| Formula | Space group | Method | Remark | Compression modulus [GPa] |
|---|---|---|---|---|
| monoclinic Tl₅In₃C₆ | Pm, monoclinic | PET-MAD-S 1.6 (machine-learned potential) | - | 82 |
| monoclinic CuAg₂O | C2/m, monoclinic | DFT-PBEsol | - | 127 |
| triclinic ScAu₃O₆ | P1̄, triclinic | SevenNet-0+D3(BJ) (machine-learned potential) | - | 86 |
| orthorhombic ScBiO₄ | Cmmm, orthorhombic | DFT (r2SCAN) | - | 166 |
| tetragonal LaAu₂In₂ | I4/mmm, tetragonal | DFT-PBEsol | - | 91 |
| rhombohedral BaSrSbCl | R3m, rhombohedral | hybrid DFT (HSE06) | - | 22 |
| Cr3Fe2Ir4 | Immm | DFT-PBEsol | not the ground state; doubtful | 215 |
| Al3InN4 | Amm2 | DFT (r2SCAN) | - | 179 |
| monoclinic NiPd₇B₄ | Cm, monoclinic | MACE-MPA-0 (machine-learned potential) | - | 175 |
| monoclinic AlIn₂GaP₃Sb | Pm, monoclinic | hybrid DFT (HSE06) | - | 69 |
| monoclinic YIn₂GaAl₃N₇ | Cm, monoclinic | PET-MAD-S 1.6 (machine-learned potential) | - | 164 |
| orthorhombic Y₂GeAs | Cmcm, orthorhombic | PET-OMAD-S (machine-learned potential) | - | 79 |
| tetragonal HfTa₄Si₃ | I4/mcm, tetragonal | DFT-PBEsol | - | 205 |
| orthorhombic PtZnCo₇ | Imm2, orthorhombic | PET-OMat-S (machine-learned potential) | - | 171 |
| Y3InS | Cmcm | DFT-PBEsol | - | 71 |
| tetragonal La₄Ag₃Sn | I4/mmm, tetragonal | DFT-PBEsol | - | 57 |
| trigonal MgAuP | P3m1, trigonal | MACE-MPA-0 (machine-learned potential) | - | 71 |
| tetragonal CaAgCu₄ | I4̄m2, tetragonal | SevenNet-0 (machine-learned potential) | - | 96 |
| tetragonal Sc₁₀Ag₈SnSi | I4/mmm, tetragonal | PET-MAD-S 1.6 (machine-learned potential) | - | 77 |
| orthorhombic AgPSe | Pnma, orthorhombic | PET-MAD-S 1.6 (machine-learned potential) | - | 49 |
| orthorhombic WMoIrAg | Pmma, orthorhombic | PET-OMat-S (machine-learned potential) | - | 243 |
| tetragonal Ba₈AgAs₅ | I4̄, tetragonal | DFT-PBEsol | - | 30 |
| monoclinic Ti₃Sn₅O₁₆ | C2, monoclinic | rigid-ion Morse (force field) | - | 212 |
| monoclinic Ta₃NbPt₄Si₄ | Pm, monoclinic | PET-OMat-S (machine-learned potential) | - | 218 |
| monoclinic Cu₂In₂TeS₃ | C2, monoclinic | PET-OMat-S (machine-learned potential) | - | 57 |
| tetragonal Pd₃Cu₂ | P4/mmm, tetragonal | DFT-PBEsol | - | 189 |
| monoclinic Cu₂SiTe₃ | Cm, monoclinic | DFT (r2SCAN) | - | 58 |
| La6Co2Ni | P-31m | PET-OMat-S (machine-learned potential) | - | 24 |
| tetragonal Ga₂PAs | P4/mmm, tetragonal | DFT-PBEsol | - | 90 |
| tetragonal Yb₂NbAsO₈ | I4̄m2, tetragonal | hybrid DFT (HSE06) | - | 149 |
| rhombohedral BaSrRhGe | R3m, rhombohedral | PET-MAD-S 1.6 (machine-learned potential) | - | 23 |
| monoclinic Mg₃ZnCd₂Se₃Te₃ | Cm, monoclinic | DFT (r2SCAN) | - | 46 |